Computed values

1. InGaZnO4 (P2/m), Cr on Ga's site, Ga and Zn ordered in rows, charge +2, spin 1/2, about Cs symmetry, nucleus: Ga with 5 O at 1.86 to 2.10 Å, 3.33 Å from the atom with the most spin, mean of 2 alike: HSE06 (remark: the isotropic part lacks core polarization) ⁶⁹Ga principal hyperfine coupling constant (smallest in magnitude) 5.51 MHz, ⁶⁹Ga A-tensor eigenvalue of intermediate magnitude 6.24 MHz, ⁶⁹Ga A-tensor eigenvalue of largest magnitude 7.13 MHz